Calculated properties

With DFT (r2SCAN), we obtain for Mg$_{2}$FeH$_{6}$ (magnesium iron hydride) (space group No. 225) (shear strain of +2.25% between the [110] and [001] directions) a mean distance to the nearest neighbour of 1.696 Å, a shortest distance from Mg to its first shell of neighbours of 2.223 Å and a longest distance from Mg to its first shell of neighbours of 2.266 Å. With SevenNet-l3i5 (machine-learned potential), we obtain for perovskite KYbF$_{3}$ a volume of 17 Å³ per atom. With DFT-PBEsol, we obtain for BaNa$_{2}$GeSSe$_{3}$ (space group No. 8) (ε$_{biax}$ = -1% in the (001) plane) a calculated band gap of 1.5 eV. Calculations on Y$_{2}$FeO$_{4}$ (yttrium iron oxide) (space group No. 139) with DFT-PBEsol yield a net moment of 0.4 μB per atom. With LAK, we obtain for Sr$_{6}$TaS$_{8}$ (strontium tantalum sulfide) (space group No. 225) a density of states within about 0.4 eV of the Fermi level of 0.448 states/eV per atom. With DFT (LDA), we obtain for Sr$_{3}$NiN$_{3}$ (strontium nickel nitride) (space group No. 63) (remark: doubtful: it includes the strain energy of another functional's geometry) an energy of formation of -0.9 eV per atom. With M11, we obtain for C$_{5}$H$_{4}$N$_{2}$O$_{3}$Te$_{2}$ (space group No. 2) a calculated band gap of 7.1 eV. With DFT-PBEsol, we obtain for Hf$_{3}$B$_{2}$N (space group No. 164) a density of states within about 0.2 eV of the Fermi level of 0.246 states/eV per atom. Calculations on Lu$_{2}$SiSe (space group No. 166) with DFT-PBEsol (remark: without LO-TO splitting) yield a top optical phonon of 321 cm⁻¹. Calculations on MnNiGe (manganese nickel germanide) (space group No. 194) with PBEsol+SOC yield a net moment of 0.9 μB per atom. Calculations on intermetallic Ti$_{6}$MoFe (space group No. 139) with DFT (LDA) yield a density of states within about 0.2 eV of the Fermi level of 1.409 states/eV per atom. Calculations on InB$_{6}$N$_{4}$As$_{3}$ (space group No. 44) (ε$_{biax}$ = -2.4% in the (010) plane) with DFT-PBEsol yield a density of states within about 0.4 eV of the Fermi level of 0.079 states/eV per atom, an energy relative to the unstrained cell of 17.73 meV/atom and a mean in-plane stress, positive in tension of -11.83 GPa. Calculations on Fe$_{2}$Rh$_{3}$Au$_{2}$P (iron rhodium gold phosphide) (space group No. 55) with DFT-PBE yield a volume of 15 Å³ per atom. With DFT (LDA), we obtain for SnSi$_{5}$ (tin silicide) (space group No. 156) a density of states within about 0.4 eV of the Fermi level of 0.108 states/eV per atom. Calculations on YbZn$_{2}$P$_{2}$ (ytterbium zinc phosphide) (space group No. 164) with hybrid DFT (HSE06) (remark: doubtful) yield a calculated band gap of 1.0 eV. Calculations on ZrFeNi6 (space group P4/mmm) with r2SCAN+rVV10 yield a net moment of 0.6 μB per atom.